DFT results

[HSE] alpha-quartz SiO2, point defect As_O (remark: not checked against measurements): emission width at 300 K (hole capture at charge -1) = 0.72 eV
[HSE] wurtzite GaN (P63mc), Cu on Ga's site, net spin 1 μB at charge -1 and 0 μB at charge -2 (remark: from an extrapolated curve; such barriers missed their lab check, and real ones can be far lower): classical capture barrier from the configuration-coordinate curves (hole capture at charge -2) = 2.47 eV
[a collision-limit estimate on r2SCAN-D4//PBE0-D3(BJ)] gas-phase reaction GeMe3(NEtMe) → GeMe3 + NEtMe (remark: not checked against measurements): log10 of an upper bound on the high-pressure rate constant in s⁻¹ (200 °C) = -11.4, log10 of an upper bound on the high-pressure rate constant in s⁻¹ (300 °C) = -6.0, log10 of an upper bound on the high-pressure rate constant in s⁻¹ (400 °C) = -2.2
[rev-vdW-DF2 on r2SCAN+rVV10 geometries] free-standing graphene sheet with one Se atom on it and a V6 pore (one missing hexagon) whose 6 edge atoms are replaced by N (remark: barely checked against measurements): binding energy (at its deepest site, against the free atom, positive if bound) = 2.16 eV
[LAK on r2SCAN geometries] amorphous phase of InGaZnO4 (3 K/ps quench), Ga atom (bonded to 4 O; 2.03 Å from the defect) at an O vacancy holding one H (charge +1; as H on metal; the missing O was bonded to 1 In and 2 Ga; nearest metals Ga at 1.5 Å, Ga at 2.0 Å, In at 2.5 Å, In at 3.2 Å and Ga at 3.6 Å) (remark: such values missed their lab check; a learned potential made the glass; includes a lasting rearrangement of the glass): quadrupole coupling C_Q of ⁷¹Ga = 18.0 MHz
[transition-state theory on optB88-vdW//r2SCAN+rVV10] bare (110) face of tungsten, benzoic acid adsorbed, 1.13 nm² periodic slab model (remark: not checked against measurements): Arrhenius activation energy of molecular desorption (250 °C) = 3.49 eV, log10 of the rate constant of molecular desorption in s⁻¹ (150 °C) = -21.3, log10 of the rate constant of molecular desorption in s⁻¹ (250 °C) = -13.3, log10 of the rate constant of molecular desorption in s⁻¹ (350 °C) = -8.0, log10 of the rate constant of molecular desorption in s⁻¹ (450 °C) = -4.1
[HSE06 on r2SCAN+rVV10 geometries] layered hexagonal (held flat) GaN with Hf on 6.25% of the cation sites and compensating vacancies on 2.08% of the cation sites, stress-free, one quasi-random Ga44Hf3N48 cell (remark: this method missed its lab check): calculated band gap (counting any defect levels) = 2.62 eV
[RPBE] diffusion of the Ru self-interstitial in bulk CsCl-type RuAl (remark: not checked against measurements): migration barrier = 0.06 eV
[r2SCAN+rVV10 with PBEsol's Born charges and ε∞] tellurium-alloyed rutile TiO2 containing 2 Te in place of Ti per 8 formula units, T = 0 K, constant strain, monodomain, one unstressed quasi-random cell of Cm symmetry, axes as in the ideal rutile cell with a ≤ b (remark: this method missed its lab check; the cell is polar, so this may be a frozen ferroelectric's response; undoped rutile TiO2 comes out much too soft): permittivity between fields of ±1 MV/cm (along b) = 159, polarization induced by 1 MV/cm (along b, in the stiffer sense) = 13.25 μC/cm², energy density stored at 1 MV/cm (along b, in the stiffer sense) = 5.36 J/cm³, polarization induced by 1 MV/cm (along b, in the softer sense) = 14.73 μC/cm², energy density stored at 1 MV/cm (along b, in the softer sense) = 6.54 J/cm³
[PBEsol on HSE06 geometries] β-Si3N4, C_Si-V_N complex, charge -2, spin 1/2, on the N site with 3 Si at a mean 1.74 Å, about C1 symmetry, nucleus: Si with 4 N at 1.72 to 1.77 Å, 3.05 Å from the atom with the most spin: net spin on the atom (in its Voronoi cell) = 0.024 electrons
[harmonic transition-state theory on r2SCAN+rVV10//rev-vdW-DF2] bond scission in SiH2I2* yielding SiHI2* + H* on hexagonal MoSi2(10-11) terminated by Si atoms (remark: the same calculation in rev-vdW-DF2 missed its lab check on barriers; the saddle is mainly another motion than the bond's breaking; further bonds break past the saddle): log10 of the forward rate constant in s⁻¹ (200 °C) = 10.3, log10 of the forward rate constant in s⁻¹ (300 °C) = 10.6, log10 of the forward rate constant in s⁻¹ (400 °C) = 10.8, log10 of the reaction probability per collision from the gas (300 °C) = -1.1
[ωB97M-V//ωB97X-D3(BJ)] gas-phase dissociative attachment (e + Cu(O2CH)2 → O2CH⁻ + Cu(O2CH)) (remark: not checked against measurements): thermochemical threshold energy at 0 K = 0.04 eV
[r2SCAN on r2SCAN+rVV10 geometries] free-standing HfO2 slab (parent phase: polar orthorhombic Pca21, orientation: (101), cation layers: 8), Ps along c, 1 × (Cl⁻ on the + face, H⁺ on the − face) adsorbed per cell of area 36 Å² (remark: not checked against measurements): surface energy (mean of both faces, relative to the crystal and free HCl at 0 K) = 1.25 J/m², energy relative to the bulk monoclinic (P21/c) phase and free HCl at 0 K = 417.4 meV per cation, energy of the crystal that it was cut from relative to the bulk monoclinic (P21/c) phase = 61.7 meV per cation, energy change from the bare film (per pair of charges put on the faces, taking up HCl, negative if favorable) = -3.841 eV
[r2SCAN+rVV10] bare (110) face of molybdenum, MoO2Cl2 adsorbed on a full inhibitor layer of hexafluoroacetylacetone (enol) (bound by Hhfac → C5HO2F6* + ½ H2; 2.6 per nm²), 1.54 nm² periodic slab model (remark: not checked against measurements; it binds more strongly between the inhibitors): molecular adsorption energy (negative if bound) = -0.43 eV
[RPBE//rev-vdW-DF2] conversion of surface-bound cyclo[C(CC)CHCHC(CH)CHCH] to cyclo[C(C)CHCHC(CC)CHCH] by O adatoms, with OH* as co-product, on Ru(0001) (remark: not checked against measurements): reaction energy (each species adsorbed separately) = 0.51 eV
[TASK on r2SCAN geometries] InGaZnO4 (space group R3m) doped with 3.1×10²¹ cm⁻³ Sb on 25% of the Ga sites, gallium and zinc occupying different crystal layers, neutral dopant superlattice, r2SCAN cell parameters of the undoped host, SOC excluded (remark: not checked against measurements): mean energy of the Sb p level in the conduction band (above the valence band edge) = 5.22 eV, bottom of the Sb p level in the conduction band (above the valence band edge) = 4.49 eV, top of the Sb p level in the conduction band (above the valence band edge) = 5.79 eV, filling of the Sb p level in the conduction band = 0.0 %, share on Sb of the Sb p level in the conduction band = 40 %
[r2SCAN ΔSCF] rutile GeO2 (P42/mnm), F on O's site next to a vacancy of Ge, charge -3, atom: F with 2 Ge at 1.90 to 1.91 Å, part of the defect (remark: such values missed their lab check, which had only other elements): core-level F 1s binding-energy shift (relative to F on O's site at charge +1) = -2.20 eV, initial-state part of the F 1s shift (relative to F on O's site at charge +1) = -2.44 eV, final-state (screening) part of the F 1s shift (relative to F on O's site at charge +1) = 0.24 eV
[PBE0-D3(BJ)//ωB97X-D3(BJ)] gas-phase ion-pair formation e⁻ + Ni(MeCp)(allyl) → Ni(allyl)⁺ + MeCp⁻ + e⁻ (remark: not checked against measurements): thermochemical threshold energy at 0 K = 8.90 eV
[r²SCAN] amorphous In-Ga-Zn-O (In:Ga:Zn = 3:1:1), O atom (bonded to 2 In and 1 Ga; 3.26 Å from the defect) at an O vacancy holding one H (charge -1; as H on metal; the missing O was bonded to 2 In and 1 Zn; nearest metals Ga at 1.1 Å, Zn at 1.8 Å, Zn at 2.0 Å, In at 3.3 Å and Zn at 3.4 Å) (remark: not checked against measurements; a learned potential made the glass; it may ionize in a larger cell; metals trap two of the electrons, and in HSE06 such forms are almost never as stable as charge +1; without the cell's charged background, about 0.2 eV higher per unit of positive charge; with the core hole its sign may differ): initial-state O 1s binding-energy shift (relative to its element's mean in the defect-free film) = -0.09 eV, initial-state O 1s binding-energy shift (relative to the same atom without the defect) = -0.38 eV
[PBE0-D3(BJ)//ωB97X-D3(BJ)] homogeneous gas reaction MoO2I2 + SiH2Cl2 → MoO(SiH2ClO)ClI2 (addition route) (remark: not checked against measurements): activation enthalpy at 298 K (from separated reactants, singlet path) = 61.9 kJ/mol
[RPBE//r2SCAN+rVV10] rearranged hydroxylated hexagonal La2O3(0001) surface with OH groups, after substitution of Cl for 10.0 OH per nm², in-plane supercell area: 1.20 nm2 (remark: a rebuilt layer, which a real surface needn't reach): shift of the vacuum level from the unmodified surface (against the potential deep in the slab) = 2.05 eV
[LC-ωPBE-D3(BJ)/SMD//B3LYP-D4] aqueous cleavage of the B-O bond of B(OH)2-OPO(OH)2 (a cluster model of borophosphosilicate glass) by water (helped by H3PO4), 3 additional explicit water molecules, 1 M etchant, associative mechanism (remark: this method missed its lab check): Gibbs energy barrier at 25 °C (largest rise from the reactants or any minimum reached first) = 35.0 kJ/mol, log10 of the Eyring rate per bond in s⁻¹ (25 °C, 1 mol/L of etchant) = 6.7
[DFT-LDA] magnesium and titanium co-doped AlN, hexagonal BN-like polymorph with planarity enforced, 8.33% and 8.33% of cation sites respectively, cell and ions relaxed to zero stress, single Al40Mg4Ti4N48 SQS cell (remark: not checked against measurements): energy relative to the wurtzite phase = 93.2 meV per formula unit
[ωB97M-V//ωB97X-D3(BJ)] gas-phase dissociation Zr(NH2)3(NMe2)⁻ → Zr(NH2)2(NMe2) + NH2⁻ (remark: not checked against measurements; more diffuse functions might bind the anion more; the ion is at best metastable): dissociation energy at 0 K = 3.00 eV